Computed values

* initially bare Ir(111), after adsorbing 7.9 O per nm², reaction 1/2 O2(g) → O(surface), 0.76 nm² cell: r2SCAN+rVV10 (remark: this method missed its lab check) avg. reaction energy, zero to current coverage -1.80 eV, average reaction energy from 5.2 per nm² to this coverage -1.60 eV
* 4H-SiC(000-1):H (1 ML H on the top C layer) after substitution of 3.1 H nm⁻² by Br, reaction H(surface) + HBr(g) → Br(surface) + H2(g), A = 0.98 nm² per surface cell: rev-vdW-DF2//r2SCAN+rVV10 (remark: r2SCAN+rVV10 missed its lab check on metals; on the hexagonally stacked one of this polytype's two terraces) avg. reaction energy, zero to current coverage 0.42 eV, average reaction energy from 1.0 per nm² to this coverage 0.43 eV
* Ge(100)-(2×1), with one Cl on each dimer atom, after replacing 0.8 Cl per nm² by F, reaction Cl(surface) + HF(g) → F(surface) + HCl(g), 1.28 nm² cell: RPBE//r2SCAN+rVV10 (remark: r2SCAN+rVV10 missed its lab check on metals) avg. reaction energy, zero to current coverage 0.27 eV
* reconstructed α-cristobalite SiO2(101) bearing NH2, after substitution of 2.5 NH2/nm² by F, reaction NH2(surface) + 1/2 F2(g) → F(surface) + 1/2 N2(g) + H2(g), A = 1.63 nm² per surface cell: RPBE//r2SCAN+rVV10 (remark: not checked against measurements; the surface is metastable, as it has a lower form) avg. reaction energy, zero to current coverage -2.83 eV
* initially bare ZrN(100), after adsorbing 4.8 O per nm², reaction 1/2 O2(g) → O(surface), 0.84 nm² cell: rev-vdW-DF2//r2SCAN+rVV10 (remark: not checked against measurements; a rebuilt layer, which a real surface needn't reach) avg. reaction energy, zero to current coverage -3.91 eV, average reaction energy from 2.4 per nm² to this coverage -4.47 eV
* Cl adsorbed on clean Co(0001), coverage 9.5 nm⁻², reaction Cl(g) → Cl(surface), A = 0.63 nm² per surface cell: r2SCAN+rVV10 (remark: this method missed its lab check) avg. reaction energy, zero to current coverage -3.60 eV
* initially bare GaN(10-10), after adsorbing 2.0 F per nm², reaction HF(g) → F(surface) + 1/2 H2(g), 0.99 nm² cell: RPBE//r2SCAN+rVV10 (remark: not checked against measurements) avg. reaction energy, zero to current coverage 0.04 eV
* Cl-covered In0.5Ga0.5As(110) at a coverage of 16.5 Cl atoms/nm², starting from the clean surface, reaction Cl(g) → Cl(surface), A = 1.46 nm² per surface cell: HSE06//r2SCAN+rVV10 (remark: r2SCAN+rVV10 missed its lab check on metals; a rebuilt layer, which a real surface needn't reach; the alloy is an ordered stand-in) avg. reaction energy, zero to current coverage -2.63 eV